Computed values

When Mn2Fe2Pt3 (Imm2) is calculated with PBEsol (remark: doubtful), the volume is 12.9 Å³/atom.